First-principles data

| Crystal | Space group | Case | Functional | Result |
|---|---|---|---|---|
| NpCu4Al8 | I4/mmm | +4.5% biaxial strain in the (001) plane | HSE06 | density of states within about 0.4 eV of the Fermi level 0.244 states/eV per atom; spin polarisation near the Fermi level -0.52 % |
| Fe3Pd5 | Cmmm | no spin | LDA | density of states within about 0.4 eV of the Fermi level 2.199 states/eV per atom |
| In4B3P3As4 | R3m | at 4.5 GPa | r2SCAN | density of states within about 0.4 eV of the Fermi level 0.079 states/eV per atom |
| C₈H₆N₂O₂Te₄ | P-1 | - | LDA | density of states within about 0.4 eV of the Fermi level 0.100 states/eV per atom |
| GaAlIn₂Ti₂Hf₂ | Pmm2 | - | HSE12 | density of states within about 0.4 eV of the Fermi level 0.436 states/eV per atom |
| Nb3SnS5Se3 | P3m1 | - | r2SCAN | density of states within about 0.4 eV of the Fermi level 0.487 states/eV per atom |
| ZrCo6P4 | P-6m2 | +2.4% biaxial strain in the (10-10) plane | MS0 | density of states within about 0.4 eV of the Fermi level 0.681 states/eV per atom |
| La3Co2Sn7 | Cmmm | - | TM | density of states within about 0.4 eV of the Fermi level 0.608 states/eV per atom |
| SnHf₃Se₇Te | P3m1 | - | HSE06 | density of states within about 0.4 eV of the Fermi level 0.093 states/eV per atom |
| Hf₃GeN₂ | P6₃/mmc | - | SOGGA11 | density of states within about 0.4 eV of the Fermi level 0.335 states/eV per atom |
| Ba5Al6 | P-6m2 | - | HSE06 | density of states within about 0.4 eV of the Fermi level 0.527 states/eV per atom; shear modulus (Hill average) 18.67 GPa; Young's modulus (Hill average) 45.98 GPa; elastic constant C11 55.85 GPa; elastic constant C12 7.00 GPa; elastic constant C13 19.24 GPa |
| triclinic copper tungstate | - | biaxially strained by +2.4% in the (001) plane, cell otherwise fixed | WC | density of states within about 0.4 eV of the Fermi level 0.423 states/eV per atom |